DFT results

compound & space group & case & theory & remark & e²Qq/h of ¹¹⁵In [MHz] & spin-up minus spin-down electron count in the atom's Voronoi cell [electrons] \\
\hline
InGaZnO₄ & P2/m & S substitutional on O, Ga and Zn ordered in rows, charge +3, spin 1/2, on the O site with 3 In and 1 Zn at a mean 2.12 Å, about C1 symmetry, nucleus: In with 6 O at 2.13 to 2.23 Å, 3.42 Å from the atom with the most spin & PBEsol on HSE06 geometries & this charge is never the stable one & 160 & -0.002 \\